First-principles data

compound; symmetry; theory; result; observed
Sb2Sc3Te; Immm, no. 71; r2SCAN+rVV10; "crystallographic density D_x 5.57 g/cm3; energy above the convex hull of competing phases 14 meV per atom; E_coh per atom 4.68 eV per atom; density of states at the Fermi energy 0.37 per eV per atom"; -
garnet-type Ge3O12Sc2Sr3; -; r2SCAN meta-GGA; "crystallographic density D_x 4.82 g/cm3; energy above the convex hull of competing phases -44 meV per atom; E_coh per atom 5.86 eV per atom"; -
CuInO5V; P2_1/c, no. 14; r2SCAN+U; "crystallographic density D_x 5.17 g/cm3; energy above the convex hull of competing phases 1 meV per atom"; -
Bi3Sc4Te; Pmm2, no. 25; r2SCAN+rVV10; "crystallographic density D_x 7.23 g/cm3; energy above the convex hull of competing phases -6 meV per atom; E_coh per atom 4.38 eV per atom; density of states at the Fermi energy 0.41 per eV per atom"; -
SrNi2(PO4)2; P-1; r2SCAN+U; "crystallographic density D_x 4.37 g/cm3; energy above the convex hull of competing phases -6 meV per atom"; -
K2Mg2Si2O7; P-31m; r2SCAN meta-GGA; "crystallographic density D_x 3.34 g/cm3; energy above the convex hull of competing phases 12 meV per atom; E_coh per atom 5.45 eV per atom"; -
Hf4MoIr3; Im-3m; r2SCAN meta-GGA; "crystallographic density D_x 16.59 g/cm3; energy above the convex hull of competing phases 13 meV per atom; E_coh per atom 7.46 eV per atom; density of states at the Fermi energy 0.47 per eV per atom"; -
CaSi2Y; Amm2, no. 38; r2SCAN+rVV10; "crystallographic density D_x 3.45 g/cm3; energy above the convex hull of competing phases 40 meV per atom; E_coh per atom 4.79 eV per atom; density of states at the Fermi energy 0.54 per eV per atom"; -
Se2Ta3; I4/mmm, no. 139; optB86b-vdW; "crystallographic density D_x 11.99 g/cm3; density of states at the Fermi energy 0.42 per eV per atom"; -
O8Sb2Zn3; P2_1/c, no. 14; r2SCAN+rVV10; "crystallographic density D_x 5.62 g/cm3; energy above the convex hull of competing phases 182 meV per atom; E_coh per atom 4.07 eV per atom"; -
VSe5; Cmcm; r2SCAN+rVV10; "crystallographic density D_x 5.17 g/cm3; energy above the convex hull of competing phases 15 meV per atom; E_coh per atom 3.49 eV per atom; density of states at the Fermi energy 0.02 per eV per atom"; -
LiSmMo2O8; P2/c; HSE06 hybrid DFT; crystallographic density D_x 5.29 g/cm3; -
AgCdTe3Tl; Cm, no. 8; r2SCAN meta-GGA; "crystallographic density D_x 6.33 g/cm3; energy above the convex hull of competing phases 33 meV per atom; E_coh per atom 2.43 eV per atom"; -
HfRh2; Cmmm, no. 65; r2SCAN meta-GGA; "crystallographic density D_x 13.54 g/cm3; energy above the convex hull of competing phases 6 meV per atom; E_coh per atom 6.63 eV per atom; density of states at the Fermi energy 0.58 per eV per atom"; -
O4Y2; C2/m, no. 12; r2SCAN+rVV10; "crystallographic density D_x 5.24 g/cm3; energy above the convex hull of competing phases -15 meV per atom; E_coh per atom 6.62 eV per atom"; -
CaF5Fe; P2_1/c, no. 14; r2SCAN meta-GGA; "crystallographic density D_x 3.20 g/cm3; energy above the convex hull of competing phases 16 meV per atom; E_coh per atom 4.89 eV per atom"; density 3.22 g/cm³
Sc3AsTe3; Pm-3m; r2SCAN+rVV10; "crystallographic density D_x 5.31 g/cm3; energy above the convex hull of competing phases 138 meV per atom; E_coh per atom 4.67 eV per atom; density of states at the Fermi energy 0.20 per eV per atom"; -
C4FeSc3; Immm, no. 71; r2SCAN meta-GGA; "crystallographic density D_x 4.42 g/cm3; energy above the convex hull of competing phases -17 meV per atom; E_coh per atom 6.40 eV per atom; density of states at the Fermi energy 0.25 per eV per atom"; -
BiInO4; Cmmm; r2SCAN meta-GGA; "crystallographic density D_x 8.03 g/cm3; energy above the convex hull of competing phases 27 meV per atom; E_coh per atom 3.97 eV per atom; density of states at the Fermi energy 0.01 per eV per atom"; -
Pt7Sn; Fm-3m, no. 225; r2SCAN meta-GGA; "crystallographic density D_x 19.50 g/cm3; energy above the convex hull of competing phases 10 meV per atom; E_coh per atom 5.56 eV per atom; density of states at the Fermi energy 1.17 per eV per atom"; -
B2C2La; P4/mbm, no. 127; DFT (PBEsol); "crystallographic density D_x 5.41 g/cm3; energy above the convex hull of competing phases -75 meV per atom; density of states at the Fermi energy 0.19 per eV per atom"; -
F9MnTi2; P-3m1, no. 164; r2SCAN+U; "crystallographic density D_x 2.87 g/cm3; energy above the convex hull of competing phases 30 meV per atom; density of states at the Fermi energy 0.16 per eV per atom"; -
FO3V2; Cmcm, no. 63; r2SCAN+U; "crystallographic density D_x 4.43 g/cm3; energy above the convex hull of competing phases 3 meV per atom"; FO3V2 (rutile, P42/mnm): density 4.57 g/cm³ (X-ray density, X-ray cell)
cubic barium yttrium tantalate; -; r2SCAN meta-GGA; "crystallographic density D_x 7.03 g/cm3; energy above the convex hull of competing phases -84 meV per atom; E_coh per atom 6.80 eV per atom"; -
Er2CuCd; P4/mmm; r2SCAN meta-GGA; "crystallographic density D_x 9.49 g/cm3; energy above the convex hull of competing phases 5 meV per atom; density of states at the Fermi energy 0.57 per eV per atom"; -
thorium monoxide; Fm-3m, no. 225; r2SCAN meta-GGA; "crystallographic density D_x 12.55 g/cm3; energy above the convex hull of competing phases 336 meV per atom; E_coh per atom 7.20 eV per atom; density of states at the Fermi energy 0.39 per eV per atom"; -
CdS; P63mc; r2SCAN meta-GGA; "crystallographic density D_x 4.72 g/cm3; energy above the convex hull of competing phases -414 meV per atom; E_coh per atom 2.82 eV per atom"; "CdS (phase not stated): cohesive energy 132 kcal/mol (four-coordinate structure); CdS (wurtzite, zincblende): density 4.82 g/cm³ (300 K)"
CrFeP; Pnma; r2SCAN meta-GGA; "crystallographic density D_x 6.71 g/cm3; energy above the convex hull of competing phases -130 meV per atom; E_coh per atom 4.36 eV per atom"; -
MoCuZn2; P4/mmm; r2SCAN meta-GGA; "crystallographic density D_x 8.88 g/cm3; energy above the convex hull of competing phases 151 meV per atom; E_coh per atom 3.06 eV per atom; density of states at the Fermi energy 0.38 per eV per atom"; -
Ag5Ba2Hg; Cmcm, no. 63; r2SCAN+rVV10; "crystallographic density D_x 8.09 g/cm3; energy above the convex hull of competing phases 26 meV per atom; E_coh per atom 2.87 eV per atom; density of states at the Fermi energy 0.35 per eV per atom"; -
CoPZr; Pnma, no. 62; r2SCAN meta-GGA; "crystallographic density D_x 7.27 g/cm3; energy above the convex hull of competing phases -66 meV per atom; E_coh per atom 5.74 eV per atom; density of states at the Fermi energy 0.14 per eV per atom"; -
scheelite-type strontium molybdate; -; r2SCAN meta-GGA; "crystallographic density D_x 4.69 g/cm3; energy above the convex hull of competing phases -256 meV per atom; E_coh per atom 5.90 eV per atom"; density 4.662 g/cm³ (298 K)